| Crystal | Symmetry | Theory | Lowest optical phonon at the zone centre (negative if imaginary) [cm⁻¹] |
|---|---|---|---|
| Hf₃TaO | Pm3̄m | LDA | 118.6 |